DFT results

Task: estimate the DFT (r2SCAN) result for CsPbSb (space group Imm2).
Answer: r2SCAN electronic dielectric constant 11.96

Task: estimate the DFT (r2SCAN) result for RbTlO2 (space group R-3m).
Answer: r2SCAN electronic dielectric constant 4.66